Relaxed structures from a DFT study of these cases:
- a C dangling bond (backed by three Si) with added F near the interface of SiO2 on the polar faces of 4H-SiC (model 2)
- a C dangling bond (backed by three Si) near the interface of SiO2 on the polar faces of 4H-SiC (model 2)

They can include metastable forms and reference structures, such as a clean host or a free molecule. Learned potentials proposed many of the starting structures, and made any amorphous part.

A periodic cell (C91FH7O62Si119), relaxed in r2SCAN:
280
Lattice="11.0972 0 0 -0.4268 11.089 0 -0.5752 0.4311 25.8088" pbc="T T T"
C 1.592 0.624 0.668
C 9.691 1.318 0.65
C 3.684 2.873 0.692
C 8.83 4.257 0.712
C 5.815 5.078 0.701
C 2.8 5.799 0.715
C 7.072 10.17 0.673
C 4.124 10.983 0.68
C 6.691 2.065 0.756
C -0.17 6.502 0.762
C 7.965 7.255 0.76
C 4.969 7.996 0.763
C 1.967 8.735 0.767
C 10.105 9.478 0.774
C 0.719 3.557 0.879
Si 6.257 0.353 1.343
Si 3.27 1.138 1.329
Si 8.403 2.542 1.333
Si 5.404 3.314 1.306
Si 7.553 5.523 1.323
Si 3.688 9.229 1.306
Si 0.715 9.989 1.332
Si 8.81 10.696 1.289
Si 0.282 1.793 1.366
Si 2.442 4.085 1.413
Si 10.495 4.798 1.411
Si 4.514 6.294 1.354
Si 1.536 7.021 1.378
Si 9.662 7.755 1.363
Si 6.668 8.459 1.369
C 6.253 0.351 3.234
C 3.27 1.113 3.228
C 8.397 2.563 3.231
C 5.404 3.326 3.213
C 7.534 5.522 3.227
C 4.532 6.275 3.246
C 3.69 9.249 3.218
C 0.706 9.987 3.232
C 8.794 10.706 3.204
C 0.278 1.827 3.25
C 2.418 4.065 3.282
C 10.517 4.791 3.281
C 1.553 7.017 3.263
C 9.666 7.751 3.254
C 6.678 8.483 3.255
Si 1.565 0.607 3.875
Si 9.662 1.333 3.863
Si 6.681 2.085 3.851
Si 3.704 2.831 3.877
Si 0.704 3.557 3.892
Si 8.805 4.288 3.875
Si 5.822 5.043 3.858
Si 2.835 5.791 3.893
Si -0.152 6.526 3.888
Si 7.96 7.251 3.868
Si 4.963 8.005 3.86
Si 1.982 8.754 3.861
Si 10.091 9.484 3.851
Si 7.102 10.211 3.861
Si 4.117 10.962 3.859
C 9.67 1.343 5.749
C 6.675 2.091 5.743
C 5.821 5.038 5.748
C 4.96 8 5.746
C 1.98 8.748 5.75
C 10.095 9.485 5.742
C 7.105 10.222 5.745
C 4.113 10.964 5.748
C 1.56 0.613 5.763
C 3.695 2.827 5.766
C 0.704 3.561 5.776
C 8.808 4.292 5.759
C 2.833 5.781 5.77
C -0.146 6.52 5.767
C 7.961 7.25 5.751
Si 10.946 0.115 6.392
Si 7.96 0.866 6.372
Si 4.975 1.596 6.395
Si 1.987 2.333 6.406
Si 10.091 3.066 6.401
Si 7.099 3.812 6.396
Si 4.117 4.554 6.402
Si 1.13 5.289 6.411
Si 9.246 6.016 6.384
Si 6.246 6.763 6.372
Si 3.249 7.508 6.381
Si 0.274 8.25 6.389
Si 8.39 8.985 6.366
Si 5.391 9.727 6.368
Si 2.409 10.468 6.394
C 8.39 8.986 8.248
C 7.962 0.881 8.255
C 4.975 1.598 8.295
C 1.985 2.335 8.303
C 10.094 3.07 8.3
C 7.099 3.817 8.298
C 4.113 4.556 8.302
C 1.131 5.287 8.309
C 9.258 6.007 8.265
C 6.246 6.76 8.259
C 3.235 7.502 8.26
C 0.272 8.248 8.287
C 5.39 9.724 8.252
C 2.406 10.469 8.291
C -0.582 11.205 8.291
Si 7.979 7.24 8.84
Si 4.939 7.985 8.848
Si 7.11 10.243 8.832
Si 1.55 0.611 8.926
Si 9.663 1.35 8.924
Si 6.683 2.094 8.926
Si 3.694 2.83 8.931
Si 0.703 3.564 8.938
Si 8.811 4.299 8.928
Si 5.817 5.049 8.929
Si 2.833 5.789 8.938
Si -0.147 6.522 8.928
Si 1.978 8.741 8.914
Si 10.086 9.475 8.909
Si 4.121 10.955 8.906
C 7.986 7.231 10.687
C 4.928 7.974 10.701
C 7.114 10.249 10.677
C 1.544 0.613 10.819
C 9.661 1.347 10.825
C 6.689 2.09 10.829
C 3.693 2.832 10.823
C 0.7 3.569 10.832
C 8.806 4.302 10.827
C 5.813 5.046 10.835
C 2.831 5.795 10.848
C -0.145 6.528 10.83
C 1.986 8.746 10.804
C 10.087 9.471 10.803
C 4.126 10.952 10.794
Si 6.675 8.487 11.121
Si 6.276 0.344 11.411
Si 3.264 1.096 11.426
Si 7.526 5.56 11.427
Si 9.642 7.743 11.428
Si 3.711 9.215 11.416
Si 0.704 9.967 11.44
Si 8.789 10.696 11.413
Si 0.263 1.851 11.475
Si 8.395 2.577 11.492
Si 5.402 3.31 11.478
Si 2.409 4.065 11.475
Si 10.511 4.803 11.461
Si 4.54 6.289 11.479
Si 1.56 7.044 11.486
C 6.67 8.477 12.847
C 6.303 0.314 13.32
C 3.272 1.084 13.307
C 7.508 5.593 13.326
C 3.758 9.212 13.322
C 0.706 9.966 13.336
C 8.77 10.661 13.312
C 0.247 1.861 13.4
C 8.406 2.578 13.438
C 5.408 3.286 13.402
C 2.412 4.069 13.374
C 10.498 4.817 13.35
C 1.558 7.084 13.409
C 9.609 7.744 13.362
C 4.551 6.299 13.468
Si 7.049 9.973 13.844
Si 1.548 0.614 13.925
Si 7.78 7.426 13.861
Si 5.205 8.067 13.885
Si 10.078 9.454 13.889
Si 4.166 10.949 13.852
Si 9.653 1.259 14.024
Si 6.704 2.022 14.002
Si 3.675 2.796 13.963
Si 0.682 3.605 14.002
Si 8.784 4.37 13.979
Si 5.843 5.037 13.976
Si 2.804 5.811 14.046
Si -0.177 6.547 13.968
Si 2.053 8.832 14.027
C 6.684 8.504 15.166
H 1.517 0.614 15.392
O 9.985 9.426 15.522
O 4.256 10.906 15.481
O 6.766 1.883 15.632
O 3.59 2.675 15.587
O 0.687 3.867 15.646
O 8.628 4.534 15.619
O 6.019 5.032 15.612
O -0.053 6.415 15.604
O 9.735 0.904 15.655
O 2.504 5.753 15.688
O 2.236 9.23 15.663
Si 1.009 5.36 16.267
H 6.7 8.517 16.251
Si 3.181 10.279 16.513
Si 9.604 10.62 16.52
Si 7.33 4.829 16.556
Si 3.565 2.043 17.065
O 2.926 0.53 17.166
Si 6.592 2.124 17.223
O 7.535 6.09 17.523
O 8.328 10.207 17.454
O -0.242 10.772 17.528
O 5.06 1.933 17.646
O 7.066 3.618 17.568
O 4.06 9.557 17.648
O 0.831 5.468 17.861
O 2.753 3.093 17.995
O 7.499 1.214 18.165
O 5.789 7.726 18.469
Si 4.485 8.587 18.844
Si 7.919 11.092 18.762
O 0.748 1.8 18.887
Si 6.908 6.651 18.898
Si 0.171 0.341 18.998
O 3.263 7.569 19.043
Si 1.919 2.773 19.346
O 9.724 0.445 19.484
Si 0.536 5.398 19.454
O 8.104 7.464 19.593
O 6.339 5.509 19.926
O 10.099 5.756 19.853
O -0.501 8.348 19.948
O 7.044 10.387 19.91
O 1.079 3.986 19.979
O 0.663 10.632 20.072
O 4.737 9.36 20.247
O 5.306 0.831 20.349
O 3.77 5.258 20.252
O 1.398 6.444 20.326
Si 2.976 6.661 20.334
Si 9.505 7.202 20.314
O 2.926 2.124 20.419
Si 5.673 10.579 20.747
Si 5.202 4.864 20.898
Si 0.171 9.41 20.987
Si 4.354 1.879 21.119
O 5.218 3.258 21.089
O 3.476 7.416 21.663
O 9.192 7.396 21.899
O 1.341 8.816 21.915
O 10.076 9.875 21.99
O 5.983 10.652 22.339
O 5.297 5.474 22.404
O 3.997 1.229 22.562
Si 2.722 8.423 22.657
Si 9.278 8.739 22.81
O 3.545 9.757 23.025
O 7.875 9.297 23.328
Si 6.953 10.588 23.628
Si 3.095 11.194 23.614
O 8.171 0.894 23.788
Si 5.453 4.77 23.843
O 1.483 11.026 23.88
O 6.978 4.329 23.957
O 2.663 4.927 24.043
O -0.405 1.167 24.07
O 1.988 2.42 24.081
O 9.202 3.302 24.113
O 4.586 3.404 24.05
O 0.53 6.272 24.125
O 2.64 7.643 24.071
O 10.106 8.356 24.142
O 9.042 5.968 24.196
Si 1.105 1.154 24.611
Si 9.276 1.768 24.582
Si 3.065 3.472 24.646
Si 8.384 4.578 24.669
Si 2.045 6.265 24.674
Si 10.277 6.864 24.736
O 4.166 0.532 25.046
O 5.142 5.817 25.063
O 6.222 10.333 25.054
F 0.236 3.988 25.245
H 6.109 2.446 25.471
H 7.366 7.721 25.472
H 4.427 8.405 25.478
H 1.362 9.154 25.481
H 9.557 9.866 25.492

A periodic cell (C91FH7O62Si119), relaxed in HSE06:
280
Lattice="11.0972 0 0 -0.4268 11.089 0 -0.5752 0.4311 25.8088" pbc="T T T"
C 1.591 0.626 0.685
C 9.689 1.316 0.663
C 3.683 2.876 0.711
C 8.828 4.256 0.729
C 5.813 5.08 0.706
C 2.799 5.803 0.731
C 7.072 10.169 0.669
C 4.122 10.982 0.683
C 6.689 2.067 0.771
C -0.173 6.503 0.779
C 7.964 7.254 0.777
C 4.967 7.997 0.78
C 1.966 8.736 0.784
C 10.105 9.476 0.79
C 0.716 3.558 0.881
Si 6.256 0.351 1.35
Si 3.27 1.138 1.341
Si 8.401 2.541 1.346
Si 5.403 3.318 1.321
Si 7.55 5.523 1.338
Si 3.686 9.232 1.324
Si 0.714 9.99 1.348
Si 8.807 10.694 1.299
Si 0.28 1.795 1.378
Si 2.437 4.088 1.425
Si 10.493 4.797 1.425
Si 4.514 6.294 1.369
Si 1.534 7.023 1.393
Si 9.661 7.755 1.381
Si 6.668 8.461 1.381
C 6.252 0.351 3.24
C 3.27 1.114 3.237
C 8.395 2.563 3.24
C 5.402 3.328 3.223
C 7.532 5.522 3.238
C 3.688 9.25 3.23
C 0.704 9.989 3.243
C 8.792 10.706 3.211
C 0.276 1.828 3.26
C 2.415 4.065 3.291
C 10.515 4.791 3.292
C 4.531 6.275 3.258
C 1.551 7.018 3.274
C 9.665 7.751 3.266
C 6.676 8.485 3.264
Si 1.564 0.609 3.881
Si 9.661 1.332 3.869
Si 6.679 2.085 3.856
Si 3.703 2.832 3.883
Si 0.702 3.558 3.9
Si 8.802 4.287 3.882
Si 5.821 5.043 3.868
Si 2.833 5.791 3.9
Si -0.153 6.526 3.896
Si 7.957 7.251 3.875
Si 4.961 8.006 3.867
Si 1.98 8.755 3.869
Si 10.09 9.485 3.858
Si 7.101 10.212 3.868
Si 4.116 10.963 3.866
C 6.672 2.092 5.745
C 4.959 8 5.749
C 10.094 9.486 5.745
C 7.104 10.223 5.748
C 1.558 0.614 5.767
C 9.668 1.344 5.752
C 3.694 2.828 5.769
C 0.702 3.562 5.78
C 8.806 4.292 5.763
C 5.819 5.038 5.753
C 2.831 5.781 5.774
C -0.148 6.521 5.772
C 7.959 7.25 5.755
C 1.978 8.749 5.754
C 4.112 10.966 5.752
Si 10.944 0.116 6.393
Si 7.958 0.867 6.371
Si 4.973 1.597 6.396
Si 1.986 2.334 6.408
Si 10.089 3.066 6.402
Si 7.098 3.812 6.397
Si 4.115 4.554 6.404
Si 1.128 5.289 6.413
Si 9.245 6.015 6.384
Si 6.244 6.763 6.373
Si 3.246 7.508 6.381
Si 0.272 8.251 6.39
Si 8.388 8.986 6.365
Si 5.39 9.728 6.368
Si 2.408 10.469 6.395
C 8.388 8.986 8.244
C 5.388 9.725 8.248
C 7.961 0.883 8.251
C 4.973 1.599 8.292
C 1.983 2.336 8.302
C 10.093 3.07 8.297
C 7.098 3.818 8.295
C 4.111 4.556 8.3
C 1.129 5.288 8.307
C 9.258 6.006 8.261
C 6.244 6.76 8.256
C 3.232 7.502 8.256
C 0.27 8.248 8.284
C 2.404 10.47 8.289
C -0.584 11.206 8.289
Si 7.978 7.239 8.831
Si 4.936 7.985 8.838
Si 7.108 10.245 8.822
Si 1.548 0.611 8.921
Si 9.662 1.351 8.919
Si 6.682 2.095 8.921
Si 3.692 2.831 8.927
Si 0.701 3.565 8.933
Si 8.809 4.299 8.922
Si 5.815 5.049 8.924
Si 2.831 5.789 8.934
Si -0.149 6.523 8.923
Si 1.976 8.741 8.908
Si 10.085 9.476 8.903
Si 4.119 10.956 8.9
C 7.986 7.231 10.674
C 4.925 7.973 10.687
C 7.113 10.252 10.664
C 1.542 0.614 10.812
C 9.66 1.347 10.817
C 6.687 2.091 10.821
C 3.691 2.832 10.815
C 0.698 3.57 10.825
C 8.804 4.302 10.818
C 5.81 5.046 10.826
C 2.829 5.795 10.839
C -0.148 6.529 10.822
C 1.984 8.746 10.795
C 10.085 9.472 10.794
C 4.125 10.953 10.785
Si 6.673 8.487 11.096
Si 6.275 0.344 11.398
Si 3.263 1.096 11.415
Si 10.508 4.804 11.449
Si 7.524 5.561 11.414
Si 9.639 7.745 11.419
Si 3.71 9.214 11.401
Si 0.701 9.967 11.429
Si 8.787 10.697 11.401
Si 0.262 1.851 11.465
Si 8.393 2.578 11.482
Si 5.4 3.31 11.469
Si 2.408 4.065 11.464
Si 4.538 6.29 11.468
Si 1.558 7.044 11.474
C 6.668 8.477 12.819
C 6.304 0.312 13.303
C 3.272 1.082 13.293
C 10.494 4.819 13.336
C 7.506 5.597 13.308
C 9.605 7.745 13.348
C 3.758 9.208 13.301
C 0.704 9.964 13.322
C 8.766 10.661 13.297
C 0.246 1.862 13.385
C 8.406 2.58 13.422
C 5.407 3.287 13.39
C 2.412 4.068 13.362
C 4.547 6.302 13.448
C 1.555 7.085 13.391
Si 7.776 7.429 13.835
Si 7.046 9.97 13.818
Si 4.166 10.944 13.831
Si 1.547 0.613 13.907
Si 3.674 2.792 13.95
Si -0.179 6.548 13.949
Si 5.206 8.067 13.856
Si 10.074 9.457 13.876
Si 9.653 1.259 14.005
Si 6.705 2.021 13.982
Si 0.68 3.608 13.985
Si 8.777 4.373 13.963
Si 5.84 5.042 13.953
Si 2.799 5.812 14.027
Si 2.053 8.83 14.005
C 6.681 8.502 15.129
H 1.519 0.609 15.373
O 9.978 9.436 15.508
O 4.261 10.887 15.456
O 9.739 0.907 15.633
O 6.773 1.881 15.609
O 3.587 2.662 15.573
O 0.683 3.875 15.625
O 8.611 4.54 15.6
O 6.012 5.053 15.586
O -0.055 6.419 15.583
O 2.243 9.219 15.637
O 2.497 5.757 15.665
Si 1.004 5.365 16.244
H 6.697 8.515 16.213
Si 7.314 4.837 16.534
Si 3.19 10.258 16.488
Si 9.601 10.63 16.505
Si 3.571 2.015 17.044
O 2.931 0.506 17.136
Si 6.593 2.123 17.195
O 8.324 10.229 17.441
O 7.031 3.625 17.536
O 7.518 6.083 17.518
O -0.253 10.783 17.519
O 5.068 1.894 17.614
O 4.063 9.534 17.623
O 0.825 5.469 17.837
O 2.773 3.054 17.994
O 7.52 1.245 18.145
O 5.802 7.726 18.482
Si 7.92 11.115 18.748
Si 4.497 8.591 18.836
O 0.766 1.782 18.904
Si 6.909 6.638 18.901
Si 0.165 0.333 18.996
O 3.282 7.571 19.046
Si 1.935 2.759 19.344
Si 0.547 5.393 19.432
O 9.722 0.455 19.476
O 8.114 7.433 19.593
O 1.096 3.983 19.949
O 6.34 5.504 19.936
O 10.114 5.737 19.854
O 7.039 10.42 19.895
O -0.502 8.322 19.961
O 0.64 10.608 20.068
O 4.744 9.383 20.227
O 3.781 5.27 20.271
O 1.411 6.438 20.299
Si 2.984 6.668 20.333
Si 9.51 7.174 20.321
O 5.307 0.849 20.372
O 2.931 2.134 20.438
Si 5.678 10.594 20.745
Si 5.208 4.87 20.916
Si 0.157 9.393 20.991
Si 4.354 1.889 21.143
O 5.214 3.268 21.117
O 3.466 7.431 21.662
O 9.186 7.371 21.902
O 1.329 8.815 21.924
O 10.059 9.848 21.992
O 5.992 10.65 22.337
O 5.303 5.481 22.421
O 3.996 1.235 22.582
Si 2.711 8.428 22.662
Si 9.261 8.714 22.81
O 3.526 9.765 23.029
O 7.859 9.276 23.32
Si 6.957 10.577 23.629
Si 3.086 11.199 23.628
O 8.188 0.873 23.794
Si 5.452 4.778 23.86
O 1.478 11.039 23.895
O 6.973 4.337 23.977
O -0.4 1.181 24.086
O 1.993 2.425 24.107
O 9.184 3.293 24.125
O 4.582 3.417 24.072
O 2.659 4.933 24.067
O 0.529 6.281 24.148
O 2.637 7.644 24.073
O 9.047 5.955 24.214
O 10.079 8.344 24.15
Si 1.106 1.164 24.629
Si 9.274 1.763 24.593
Si 3.065 3.482 24.668
Si 8.38 4.573 24.686
Si 2.044 6.274 24.69
Si 10.271 6.86 24.754
O 4.158 0.509 25.064
O 5.142 5.813 25.087
O 6.241 10.334 25.064
F 0.219 3.991 25.268
H 6.104 2.456 25.487
H 7.368 7.719 25.491
H 4.42 8.405 25.496
H 1.363 9.157 25.5
H 9.562 9.856 25.509
